orthorhombic AsCdSbSn (I2₁2₁2₁, orthorhombic) / LDA / cell volume per atom: 30.1 Å3/atom
ilmenite-type ZnGeO3 (R-3) / r²SCAN+rVV10 / formation energy per atom: -1.82 eV atom⁻¹
zinc-blende ZnTe, -1.2% axial strain in the [001] direction / bond-order (force field) / E_strained − E_unstrained: 0.506 meV/atom / uniaxial stress (+ tensile, − compressive): -0.486 GPa
MgCdHg3S5 (R3m), -4.5% biaxial strain in the (10-10) plane / r²SCAN / lowest zone-centre optic mode frequency (negative when imaginary): 13.14 cm⁻¹